Calculated properties

- amorphous InGaZnO4 of low density (5.53 g/cm³), O atom (neighbours Ga at 1.89 Å (which has 4 O), Zn at 2.07 Å (5 O), In at 2.18 Å (5 O), In at 2.34 Å (6 O); H at 2.25 Å; 2.25 Å from the defect) at interstitial H (charge 0; as H on metal; nearest metals Zn at 1.8 Å, In at 2.4 Å, Zn at 2.5 Å, In at 2.9 Å and Ga at 3.2 Å): HSE06 on r2SCAN geometries (remark: a learned potential made the glass; this form is never the stable one in HSE06) net s spin on the atom (in its PAW sphere) 0.006 electrons, net p spin on the atom (in its PAW sphere) 0.061 electrons